rev-vdW-DF2 predicts that an ordered monolayer of the sulfonic acid C4H10O3S (R-SO3H → RSO3* + H*, R = butyl, H* on a surface anion) on pristine α-Al2O3(1-102) (2-molecule cell, 2.74 molecules/nm²) (remark: not checked against measurements) has a reaction energy per molecule (from the uncoated surface and the gas, negative if favourable) of -3.61 eV and a reaction energy per area (from the uncoated surface and the gas, negative if favourable) of -9.9 eV/nm².
r2SCAN+rVV10 on rev-vdW-DF2 geometries gives an ordered monolayer of the carboxylic acid C12H24O2 (R-COOH → RCOO* + ½ H2, R = undecyl) on (111) face of bare iridium (1-molecule cell, 3.93 molecules/nm²) (remark: not checked against measurements; a thicker slab probably binds a little more strongly) a reaction energy per molecule (from the uncoated surface and the gas, negative if favourable) of -1.79 eV.